Computed values

Within GFN1-xTB (tight binding), monoclinic Si$_3$SnGe$_2$ [No. 8] is found to have an isotropic aggregate V$_P$ of 5.536 km/s, a transverse acoustic velocity v$_T$ in polycrystalline form of 2.974 km/s and a Debye temperature (elastic) of 342.2 K.

Within PET-OMAD-S (machine-learned potential), rock-salt AgCl [Fm-3m] is found to have an isotropic aggregate V$_P$ of 3.297 km/s, a transverse acoustic velocity v$_T$ in polycrystalline form of 1.163 km/s and a Debye temperature (elastic) of 144.6 K. As measured, it has a longitudinal speed of sound of 3.114 km/s (rock salt, 295 K, Hill average of single-crystal elastic constants, ultrasonic pulse), a transverse speed of sound of 1.194 km/s (rock salt, 293 K, Hill average of single-crystal constants, ultrasonic pulse) and a Debye temperature of 183 K (298 K, calorimetric, room temperature fit).